Simulation summary

Ca12Be17O29(1 1 0) surface in F-43m, no. 216 / DFT (r2SCAN) / γ_surf 1.6 J/m²